Crystal & System & Method & Remark & Result \\
\hline
Si(100)-(2×1) with coadsorbed OH and H (one pair per dimer, all OH along one edge of the dimer row) & band of the Si-H stretch of SiH bonded to three Si (2 modes per cell) at the reacting site after the step O-H* + MoO2Cl2 → O-MoO2Cl* + HCl, 1.2 nm² cell & rev-vdW-DF2 & not checked against measurements; the product may have lower forms & absolute IR intensity A per cell (E-field perpendicular to the surface) 19 km/mol \\
Q³ α-cristobalite SiO$_{2}$(101) surface (4.9 SiOH nm⁻²) & band of the O-H stretch of weakly hydrogen-bonded OH bonded to Si (2 modes per cell) at the reacting site after the step O-H* + SiPh(OMe)3 → O-SiPh(OMe)2* + MeOH, 1.6 nm² cell & r²SCAN+rVV10 & not checked against measurements; the product may have lower forms & absolute IR intensity A per cell (E-field perpendicular to the surface) 8.9 km/mol \\
OH/H$_{2}$O-terminated AlN(0001) (3:1 ratio, all surface Al atoms capped) & band of the rock of OH2 bonded to Al (3 modes per cell), 1.0 nm² cell & GGA-PBEsol & not checked against measurements; the slab has an unscreened polarization field; rough, from few k-points & infrared band strength per cell, summed over the two in-plane axes 1000 km/mol \\
β-Si$_{3}$N$_{4}$(0001) (NH$_{2}$: 6.0 nm⁻², NH: 6.0 nm⁻²) & band of the N-H stretch of weakly hydrogen-bonded NH2 bonded to Hf and Si (the higher in wavenumber of 2 such; one mode per cell) at the reacting site after the step N-HfCl3* + NH3 → N-HfCl2(NH2)* + HCl (earlier: HfCl4 binds at N-H and loses Cl as HCl), 1.5 nm² cell & GGA-PBEsol & not checked against measurements; the product may have lower forms & absolute IR intensity A per cell (E-field perpendicular to the surface) 17 km/mol \\
hydroxylated α-Al2O3(0001), with 15.3 bridging OH per nm² & band of the bend of OH bonded to two Al and Mo (mixed with the bend of OH bonded to two Al; the 4th highest in wavenumber of 4 such; one mode per cell) at the reacting site after the step O-H* + MoOCl4 → O-MoOCl3* + HCl, 1.4 nm² cell & GGA-PBEsol & not checked against measurements; the product may have lower forms; less sure, as it couples to atoms that were held; rough, from few k-points & infrared band strength per cell, summed over the two in-plane axes 190 km/mol \\